crystal & case & functional & remark & result \\
\hline
germanium (100) surface (2×1) whose dimers each carry one hydrogen atom and one OH group, with all the groups on the same side of the row & C atom (in C11H24HfN3; bonded to 3 H and N; one of 6 alike) of reacted HfCp(NMe2)3 (turned into C11H24HfN3 (with H from the slab, on O)), coverage 0.78 per nm² & r2SCAN+rVV10 & other products may be lower & interatomic distance between bonded C and H atoms 1.10 Å; interatomic distance between bonded C and N atoms 1.46 Å; height z (z = 0 at the top heavy atom of the adsorbate-free surface) 2.7 Å \\
fluorinated anatase TiO2(101), with 5.2 terminal F and 5.2 bridging F per nm² & C atom (bonded to H and 2 C) of intact adsorbed acetylacetone (enol), coverage 0.86 per nm² & r2SCAN+rVV10 & a bond of the surface opens & interatomic distance between bonded C and H atoms 1.08 Å; minimum bond distance r_min(C–C) 1.36 Å; largest bond length d(C–C) 1.42 Å; height z (z = 0 at the top heavy atom of the adsorbate-free surface) 1.8 Å \\
bare Ru(0001) & C atom (bonded to 2 H and 2 C) of intact adsorbed Si(nPr)(OMe)3, coverage 0.63 per nm² & r2SCAN+rVV10 & - & interatomic distance between bonded C and H atoms 1.10 Å; minimum bond distance r_min(C–C) 1.52 Å; largest bond length d(C–C) 1.53 Å; height z (z = 0 at the top heavy atom of the adsorbate-free surface) 3.5 Å \\
(101) face of alpha-cristobalite SiO2 carrying 4.9 hydroxyls per square nanometre as single silanols & C atom (in C5H12CuNO; bonded to H, O and 2 C) of the adsorbed product of the step O-H* + Cu(dmap)2 → O-Cu(dmap)* + Hdmap (dmap = 1-dimethylamino-2-propoxo), coverage 0.61 per nm² & r2SCAN+rVV10 & the product may have lower forms & interatomic distance between bonded C and H atoms 1.10 Å; interatomic distance between bonded C and O atoms 1.41 Å; r(C-C) 1.52 Å; height z (z = 0 at the top heavy atom of the adsorbate-free surface) 2.5 Å \\
bare Rh(111) & C atom (in C5H4; bonded to H and 2 C, and to Rh of the surface; one of 4 alike) of the adsorbed product of the step C5H5* → C5H4* + H* (earlier: Cp is adsorbed alone), coverage 1.01 per nm² & r2SCAN+rVV10 & the product may have lower forms & interatomic distance between bonded C and H atoms 1.08 Å; r(C-C) 1.47 Å; C–Rh(surf) bond length 2.07 Å; height z (z = 0 at the top heavy atom of the adsorbate-free surface) 2.0 Å \\
bare (0001) β-Si3N4 & C atom (in C5H5Mg; bonded to H and 2 C, and to N of the surface) of reacted MgCp2 (split into C5H5Mg (on N and Si) and C5H5 (on Si)), coverage 0.67 per nm² & r2SCAN+rVV10 & the surface is metastable, as it has a lower form; other products may be lower & interatomic distance between bonded C and H atoms 1.09 Å; minimum bond distance r_min(C–C) 1.57 Å; largest bond length d(C–C) 1.59 Å; C–N(surf) bond length 1.47 Å; height z (z = 0 at the top heavy atom of the adsorbate-free surface) 0.9 Å \\
a-InGaZnO4 with OH coverage of 6.9 nm⁻² & C atom (in a molecule with no bond to the surface; bonded to H, 2 C and Ru; one of 10 alike) of intact adsorbed RuCp2, coverage 0.86 per nm² & r2SCAN+rVV10 & one small patch, and a learned potential made the glass; the surface is metastable, as it has a lower form & interatomic distance between bonded C and H atoms 1.08 Å; r(C-C) 1.43 Å; interatomic distance between bonded C and Ru atoms 2.18 Å; height z (z = 0 at the top heavy atom of the adsorbate-free surface) 3.2 Å \\
bare Cu2O(111) & C atom (bonded to 3 H and Si; one of 3 alike) of intact adsorbed SiMe3Cl, coverage 0.81 per nm² & r2SCAN+rVV10 & another termination may be more stable; the surface is metastable, as it has a lower form; includes a rearrangement of the slab; at best metastable, as a reacted form is lower & interatomic distance between bonded C and H atoms 1.09 Å; interatomic distance between bonded C and Si atoms 1.85 Å; height z (z = 0 at the top heavy atom of the adsorbate-free surface) 2.4 Å \\